DFT-PBEsol gives rhombohedral CsInBr$_{2}$ (R-3m, rhombohedral) ((0001) biaxial strain, ε = +2.25%) a calculated band gap of 2.30 eV. HISS gives InGaB2Sb4 (Amm2) a transverse speed of sound in a polycrystal of 2.874 km/s and an elastic Debye temperature of 328.7 K. DFT-HSE06 gives Y2C3N6 (C2/m) (-4.5% biaxial strain in the (001) plane, other dimensions held) a mean distance to the nearest neighbour of 1.405 Å, a shortest distance from C to its first shell of neighbours of 1.195 Å and a longest distance from C to its first shell of neighbours of 1.232 Å. PET-OMat-S (machine-learned potential) gives orthorhombic Ga$_{4}$NP$_{2}$Bi (Pmm2, orthorhombic) a volume of 20.9 Å³ per atom.